Calculated properties

rev-vdW-DF2 run on rhombohedral InPPb3Se3 (space group R3m, No. 160) finished: net moment = 0.00 μB/atom
r2SCAN run on cubic H3RhYb (space group Pm-3m, No. 221) finished: net moment = 0.00 μB/atom
r2SCAN+rVV10 run on orthorhombic GeSSeSr (space group Cmc21, No. 36) finished: net moment = 0.00 μB/atom
r2SCAN+rVV10 run on tetragonal SbYZr (space group I4/mmm, No. 139) (remark: the magnetic order is undecided) finished: net moment = 0.10 μB/atom
r2SCAN run on hexagonal Li2PPd (space group P63/mmc, No. 194) finished: net moment = 0.00 μB/atom
rev-vdW-DF2 run on monoclinic ClSSc (space group P21/m, No. 11) finished: net moment = 0.00 μB/atom
r2SCAN run on TiMoRu2As2 (space group R3m) finished: net moment = 0.00 μB/atom
HSE06+D3 run on trigonal AsCdScSe (space group P3m1, No. 156) finished: net moment = 0.00 μB/atom
r2SCAN+rVV10 run on orthorhombic AuKSe (space group Cmcm, No. 63) finished: net moment = 0.00 μB/atom
r2SCAN run on monoclinic AuC58Cs7 (space group P2/m, No. 10) finished: net moment = 0.00 μB/atom
r2SCAN run on monoclinic Ac2AuMgO6 (space group C2/m, No. 12) finished: net moment = 0.00 μB/atom
r2SCAN+rVV10 run on Li2YS2 (space group P-3m1) finished: net moment = 0.00 μB/atom
HSE06 run on cubic INaO6Pb2 (space group Fm-3m, No. 225) finished: net moment = 0.00 μB/atom
r2SCAN+rVV10 run on AlVO2F4 (space group Pc) finished: net moment = 0.00 μB/atom
r2SCAN run on trigonal Se4TaTiTl (space group P3m1, No. 156) finished: net moment = 0.00 μB/atom
PBEsol run on tetragonal BLaTc (space group P4/nmm, No. 129) finished: net moment = 0.00 μB/atom
r2SCAN+rVV10 run on Sb3O4Cl (space group P2/c) finished: net moment = 0.00 μB/atom
PBEsol run on HfBF (space group P-3m1) finished: net moment = 0.00 μB/atom
r2SCAN run on trigonal AlSbSrTe (space group P3m1, No. 156) finished: net moment = 0.00 μB/atom
r2SCAN run on hexagonal CIr7Os2 (space group P-6m2, No. 187) finished: net moment = 0.00 μB/atom
r2SCAN run on TaOsGe (space group F-43m) finished: net moment = 0.00 μB/atom
r2SCAN run on cubic F6NbZn (space group Fm-3m, No. 225) (remark: the magnetic order is undecided) finished: net moment = 0.00 μB/atom
r2SCAN+D4 run on monoclinic AgCl4Sc (space group P2/c, No. 13) finished: net moment = 0.00 μB/atom
r2SCAN run on rhombohedral CCs3FO3 (space group R-3c, No. 167) finished: net moment = 0.00 μB/atom
r2SCAN+rVV10 run on hexagonal Rb6S4Zn (space group P63mc, No. 186) finished: net moment = 0.00 μB/atom
r2SCAN+rVV10 run on hexagonal InSSeTl (space group P63/mmc, No. 194) finished: net moment = 0.00 μB/atom
r2SCAN run on tetragonal BaIrP2Rh (space group I-4m2, No. 119) finished: net moment = 0.00 μB/atom
r2SCAN+rVV10 run on orthorhombic ClO4SSc (space group Pnma, No. 62) finished: net moment = 0.00 μB/atom
HSE06+D3 run on tetragonal F13KSb4 (space group I4/m, No. 87) finished: net moment = 0.00 μB/atom
r2SCAN run on HfZr2N3 (space group P-3m1) finished: net moment = 0.00 μB/atom
r2SCAN run on orthorhombic NbO6TiY (space group P212121, No. 19) finished: net moment = 0.00 μB/atom
r2SCAN+rVV10 run on tetragonal BiLa2N (space group P4/nmm, No. 129) finished: net moment = 0.00 μB/atom